{"formula": "Ge2Se3", "sg": "P21/c", "xc": "HSE06 with spin-orbit coupling", "HSE06+SOC band gap [eV]": 1.40, "signed inversion gap at the HSE06 level (positive if normal, negative if inverted) [eV]": 1.75, "HSE06 topological band gap [eV]": 0.00}
{"formula": "Ag5Cl7", "sg": "P-1", "xc": "HSE06 with spin-orbit coupling", "HSE06+SOC band gap [eV]": 0.00}
{"formula": "Pd4Li3Sb", "sg": "I4/mmm", "xc": "HSE06 with spin-orbit coupling", "HSE06+SOC band gap [eV]": 0.00}